First-principles data

| Formula | Symmetry | System | Functional | Result |
|---|---|---|---|---|
| MnFe3Ni12 | P4/mmm, #123 | at the lattice parameters of MnPd3Ni12 | DFT (PBEsol) | bulk modulus 161 GPa |
| Cs2AgBiBr6 double perovskite | - | P = 1.5 GPa | DFT (PBEsol) | average electronic part of the relative permittivity 5.734; directionally averaged long-wavelength refractive index 2.395; optical birefringence (extraordinary minus ordinary) 0.000 |
| Rb2LaLuTe4 | P2/m, #10 | - | DFT (PBEsol) | bulk modulus 29 GPa |
| Ag2F3 | P4/mmm | - | r2SCAN meta-GGA | volume 17.6 Å³ per atom |